First-principles data

LDA predicts that Na₂TlPS₄ [I4̄2m] (remark: doubtful) has a hole effective mass mh* harmonically averaged over directions of 0.734 m_e. HSE12s gives 1T-palladium diselenide (under 10 GPa pressure) a calculated Eg of 0.0 eV. Measurements on PdSe2 (distorted pyrite-type orthorhombic, Pbca) at ambient pressure find a band gap of 0.4 eV. HSE06 predicts that lithium zinc phosphate [I4̄] (under uniaxial strain of +1% in the [100] direction) has a calculated minimum direct energy gap of 7.148 eV. r2SCAN gives CsHF [C2/m] (remark: without LO-TO splitting) a top zone-centre optical mode of 4234 cm⁻¹. MACE-MPA-0 (machine-learned potential) predicts that HfZrO4 [Pmn21] has a mean atomic volume of 10 Å³/atom. PBEsol+DMFT predicts that half-Heusler ScRhTe has a long-time d-shell moment in the paramagnet (maximum over sites) of 0.016 μB and an instantaneous d-shell moment (maximum over sites) of 1.102 μB. HSE06+D3(BJ) gives TiVS₄ [P2/m] a magnetic moment of 0.2 μB per atom. PET-MAD-S 1.6 (machine-learned potential) predicts that Rb₂ZnH₄ [I4/mmm] has a bulk modulus B0 of 20 GPa. rev-vdW-DF2 gives TaMo₃C₂N₂ [P3m1] a mean density of states in a window of roughly ±0.2 eV centred on EF of 0.308 states/eV per atom. r2SCAN predicts that Pb₅Sb₂OTe [P4/mmm] has a ΔHf of -0.3 eV per atom. HSE06 gives BaO₃ [Aea2] a ΔHf of -1.3 eV per atom. HSE06 gives ordered Mg₀.₇₅Zn₀.₂₅O [Pmm2] (+3% biaxial strain in (001), no Poisson relaxation) a calculated Eg of 3.4 eV. r²SCAN+rVV10 predicts that 2H-WTe2 [P63/mmc] has a cell parameter a of 3.539 Å, a lattice parameter c of 14.21 Å, a volumetric mass density of 9.458 g/cm3, an avg. NN distance rNN of 2.723 Å, a minimum distance from W to its nearest neighbors of 2.723 Å and a largest W–ligand distance in the first coordination shell of 2.723 Å. In experiments on WTe2 (Pmn21), the density is 9.43 g/cm³. optB88-vdW predicts that SnGe5S2Te4 [Cm] (remark: doubtful: it includes the strain energy of another functional's geometry) has a ΔHf of -0.2 eV per atom. optPBE-vdW predicts that Ga₃AlP₂Sb₂ [Pmm2] (remark: without LO-TO splitting) has a top zone-centre optical mode of 375 cm⁻¹. PBEsol gives La₂TeH₄ [R3̄m] (remark: without LO-TO splitting) a top zone-centre optical mode of 1035 cm⁻¹. PBEsol predicts that Cd3ZnS3Te [Pm] (-0.5% biaxial strain in the (010) plane) (remark: without LO-TO splitting) has a top zone-centre optical mode of 304 cm⁻¹. PBEsol gives HfNbCu [P4/nmm] a mean atomic volume of 17 Å³/atom. revTPSS predicts that NbWGe [P6̄2m] has a mean density of states in a window of roughly ±0.2 eV centred on EF of 0.391 states/eV per atom. PET-MAD-S 1.6 (machine-learned potential) predicts that LiBaBi [P6₃/mmc] has a lowest Γ-point phonon frequency excluding acoustic modes (imaginary reported as negative) of 54.61 cm⁻¹. LAK predicts that HfMg₅ [Cmmm] has a calculated Eg of 0.0 eV. r2SCAN gives K₂CaCdSb₂ [P4̄m2] a mean atomic volume of 35 Å³/atom. GW (G0W0 from r²SCAN) predicts that Ag₂ZrF₆ [P3̄1m] has a calculated minimum direct energy gap of 5.567 eV. r2SCAN predicts that RhCu2 [P-3m1] has a lowest Γ-point phonon frequency excluding acoustic modes (imaginary reported as negative) of 98.73 cm⁻¹, a phonon-limited in-plane resistivity ρab at room temperature of 10.83 μΩ cm, a phonon contribution to the c-axis resistivity at room temperature of 8.297 μΩ cm, a λe-ph of 0.308 and a mean free path of electrons at room temperature of 8.751 nm.